Simulation summary

We ran rev-vdW-DF2 on a neutral Se vacancy (site 2 of 5) in W2Mo2S3Se5 (Pm) (24-atom cell, from the pure elements) (remark: doubtful: it includes the strain energy of another functional's geometry) and found that its ΔEf is 2.77 eV.
We ran PBE on the neutral V_Ti defect in ReTiSi (P-62m) (relative to the pure elements, supercell of 27 atoms) and found that its ΔEf is 4.47 eV.